Formula, Symmetry, Functional, Calculated band gap [eV]
tetragonal CuZn2GaTe4, "I-42m, tetragonal", hybrid DFT (HSE06), 1.68